A surface O atom (bonded to 3 Mo, and to Ti of the adsorbate; 0.1 Å above the adsorbate-free surface's top heavy atom; one of 2 alike) beside the adsorbed product of the step Ti(NMe2)4 → Ti(NMe2)3* + NMe2* on Mo(110), with half a layer of O in threefold hollows (2×1) (coverage 0.89 per nm²) was studied in r²SCAN+rVV10 (remark: the product may have lower forms), where its shortest bond length O-Mo equals 2.05 Å, its longest bond length O-Mo equals 2.17 Å and its bond length O-Ti (to the adsorbate) equals 2.09 Å.